DFT results

## uncovered (0001) face of ruthenium, surface Ru atom (bonded to 9 Ru, and to Mo of the adsorbate; level with the adsorbate-free surface's top heavy atom) beside the adsorbed product of the step MoO2Cl2 → MoO2Cl* + Cl*, adsorption density 0.99 nm⁻²
r2SCAN ΔSCF on r2SCAN+rVV10 geometries results
remark: its lab check passed, but had no case like this; the product may have lower forms
Fermi-referenced Ru 3d5/2 XPS binding energy calibrated to a single measured peak: 279.74 eV
XPS chemical shift of Ru 3d5/2 from the substrate component: -0.26 eV
initial-state contribution to the Ru 3d5/2 core-level shift relative to the substrate peak: -0.26 eV
final-state (screening) contribution to the Ru 3d5/2 binding energy shift from the substrate line: 0.00 eV